DFT results

LAK on r2SCAN geometries predicts that rutile GeO2 (P42/mnm) containing 7.5×10²⁰ cm⁻³ substitutional Mo on Ge sites (2.08% site fraction) (periodic array of neutral dopants, at the undoped r2SCAN lattice, no spin-orbit coupling) (remark: not checked against measurements) has a calculated mean energy of the third-lowest majority-spin Mo d level in the gap (above the valence band edge) of 2.83 eV, a calculated bottom of the third-lowest majority-spin Mo d level in the gap (above the valence band edge) of 2.82 eV, a calculated top of the third-lowest majority-spin Mo d level in the gap (above the valence band edge) of 2.83 eV, a filling of the third-lowest majority-spin Mo d level in the gap of 0.0 % and a share on Mo of the third-lowest majority-spin Mo d level in the gap of 77 %.